Calculated properties

Calculations on CaIr2Ge2 (Fmmm) with LDA yield a mean density of states in a window of roughly ±0.4 eV centred on EF of 0.301 states/eV per atom.

With LDA, we obtain for platinum indium fluoride (Pt₂InF₈) (C2/m) (+3% biaxial strain in the (010) plane, other dimensions held) a mean density of states in a window of roughly ±0.4 eV centred on EF of 0.253 states/eV per atom.

Calculations on the Sc-Pd-Au compound ScPdAu (I4mm) with r²SCAN yield a mean density of states in a window of roughly ±0.4 eV centred on EF of 0.489 states/eV per atom and a highest Gamma-point phonon wavenumber of the calculated cell of 238.6 cm⁻¹.

Calculations on Pt3Au6ZnHg2 (Cmm2) (+2% biaxial strain in the (100) plane, other dimensions held) with r²SCAN yield a mean density of states in a window of roughly ±0.4 eV centred on EF of 0.308 states/eV per atom, a strain energy of 11.08 meV/atom and an average in-plane stress (σxx + σyy)/2 (tensile > 0) of 4.882 GPa.

With HSE03+SOC, we obtain for Ca2IrRhN2 (Pmmm) a mean density of states in a window of roughly ±0.4 eV centred on EF of 0.301 states/eV per atom.

With MS-B86bl, we obtain for barium silver oxide (BaAgO₂) (Cmmm) a mean density of states in a window of roughly ±0.4 eV centred on EF of 0.160 states/eV per atom.

With SOGGA, we obtain for Hg4 O2 S1 Te1 (Cm) a mean density of states in a window of roughly ±0.4 eV centred on EF of 0.146 states/eV per atom.

Calculations on Al2 As1 Ga2 N3 (Pm) with r²SCAN yield a mean density of states in a window of roughly ±0.4 eV centred on EF of 0.021 states/eV per atom.

With SOGGA11, we obtain for the Ti-Au-In-Ga compound TiAuInGa (Pmmm) a mean density of states in a window of roughly ±0.4 eV centred on EF of 0.545 states/eV per atom and a highest Gamma-point phonon wavenumber of the calculated cell of 226.5 cm⁻¹.

Calculations on As3 Ca4 Cu4 Sb1 (I4mm) (at 20 GPa) with OFR2 yield a mean density of states in a window of roughly ±0.4 eV centred on EF of 0.123 states/eV per atom.

Calculations on the Ba-Sr-Pd-Pt compound Ba₄Sr₆PdPt (C2/m) with SOGGA yield a mean density of states in a window of roughly ±0.4 eV centred on EF of 1.036 states/eV per atom.

With r²SCAN, we obtain for palladium tin germanide (Pd₈SnGe) (C2/m) a mean density of states in a window of roughly ±0.4 eV centred on EF of 0.435 states/eV per atom, a highest Gamma-point phonon wavenumber of the calculated cell of 251.7 cm⁻¹ and an enthalpy of mixing ΔH_mix from the Cmmm end members Pd₄Sn and Pd₄Ge of 17.60 meV/atom.

Calculations on the Pt-Ag compound PtAg (Fddd) with HISS yield a mean density of states in a window of roughly ±0.4 eV centred on EF of 0.451 states/eV per atom.

With SCAN, we obtain for calcium copper oxide (CaCu₂O₃) (Pmmn) a mean density of states in a window of roughly ±0.4 eV centred on EF of 0.276 states/eV per atom.

With r²SCAN, we obtain for tantalum niobium silicide (Ta₂NbSi₂) (P4/mbm) a mean density of states in a window of roughly ±0.4 eV centred on EF of 0.509 states/eV per atom, a highest Gamma-point phonon wavenumber of the calculated cell of 476.6 cm⁻¹ and an enthalpy of mixing ΔH_mix from the P4/mbm end members Nb₃Si₂ and Ta₃Si₂ of 17.23 meV/atom.

Calculations on strontium palladium arsenide (SrPd₂As₂) (Fmmm) with TM yield a mean density of states in a window of roughly ±0.4 eV centred on EF of 0.419 states/eV per atom.